Computed values

rhombohedral ordered Hf0.4Zr0.6N (R-3m), uniaxial strain ε = +2.4% along [1-100]
functional: DFT-PBEsol
avg. transverse strain εT: -0.667 %

hexagonal LiC12 (P6/mmm), uniaxial strain ε = +2.4% along [1-100]
functional: PBE+D3(BJ)
avg. transverse strain εT: 0.019 %

trigonal WMoSTe3 (P3m1), uniaxial strain ε = +1.2% along [1-100]
functional: rVV10
avg. transverse strain εT: -0.286 %

tetragonal GeScSbTe4 (I-4m2), uniaxial strain ε = +1.5% along [001]
functional: DFT-PBE
avg. transverse strain εT: -0.103 %

AgNi (P4/mmm), +2.4% uniaxial strain along [001]
functional: DFT-PBEsol
avg. transverse strain εT: -0.937 %

tetragonal SnPbSeTe (P4/mmm), uniaxial strain ε = +3% along [001]
functional: DFT-r2SCAN
avg. transverse strain εT: -0.207 %

GeScSbSe4 (I-4m2), -1.2% uniaxial strain along [001]
functional: DFT-PBEsol
avg. transverse strain εT: 0.079 %

TiTaWCo9 (P3m1), +2.4% uniaxial strain along [0001]
functional: DFT-r2SCAN
avg. transverse strain εT: -0.458 %

MgPbO2 (P4/nmm), -1.6% uniaxial strain along [001]
functional: DFT-PBEsol
avg. transverse strain εT: 0.071 %

LuGaO3 (P63/mmc), -2.4% uniaxial strain along [1-100]
functional: DFT-PBEsol
avg. transverse strain εT: 0.827 %

h-boron nitride (P6_3/mmc), uniaxial strain ε = -2% along [11-20]
functional: rev-vdW-DF2
avg. transverse strain εT: 0.148 %

Ga5AlP6 (P3m1), -0.5% uniaxial strain along [1-100]
functional: DFT-PBE
avg. transverse strain εT: 0.104 %

trigonal CoPd3Cu2Sn6 (P-3m1), uniaxial strain ε = -3% along [0001]
functional: DFT-PBEsol
avg. transverse strain εT: 1.016 %

ThCr2Si2-type BaNi2As2, uniaxial strain ε = -1.5% along [001]
functional: DFT-PBEsol
avg. transverse strain εT: 0.570 %

CsK2ScV2O8 (P-3m1), -2% uniaxial strain along [11-20]
functional: DFT-PBE
avg. transverse strain εT: 0.569 %

trigonal MgCd3Zn2S6 (P3m1), uniaxial strain ε = -1.5% along [1-100]
functional: DFT-PBE
avg. transverse strain εT: 0.474 %

Ti2Ta2Co5Ni (P4mm), -2% uniaxial strain along [001]
functional: DFT-PBEsol
avg. transverse strain εT: 0.904 %

SrPbTiSnO6 (R3m), -0.75% uniaxial strain along [0001]
functional: DFT-PBE
avg. transverse strain εT: 0.183 %

hexagonal FeVN2Cl2 (P-6m2), uniaxial strain ε = -1% along [1-100]
functional: rev-vdW-DF2
avg. transverse strain εT: 0.288 %

ScAl3C3 (P63/mmc), -0.5% uniaxial strain along [0001]
functional: DFT-PBEsol
avg. transverse strain εT: 0.075 %

rhombohedral scandium oxide (R3m), uniaxial strain ε = -0.5% along [1-100]
functional: DFT-PBEsol
avg. transverse strain εT: 0.203 %

trigonal W2MoO9 (P-3m1), uniaxial strain ε = -0.8% along [0001]
functional: DFT-PBEsol
avg. transverse strain εT: 0.297 %

trigonal SnGe6C (P3m1), uniaxial strain ε = +2% along [0001]
functional: DFT-r2SCAN
avg. transverse strain εT: -0.256 %

tetragonal indium bismuthide (P4/nmm), uniaxial strain ε = -2.4% along [001]
functional: DFT-PBE
avg. transverse strain εT: 0.675 %